Calculated properties

r²SCAN+rVV10 gives C2H5SH(ads) on clean W(110) (molecular adsorption, coverage 0.88 nm⁻²) (remark: at best metastable, as a reacted form is lower in r2SCAN+rVV10) a shortest bond from adsorbate S to surface W of 2.42 Å, a largest change in S-H bond length on adsorption of 0.021 Å and a largest change in S-C bond length on adsorption of 0.017 Å.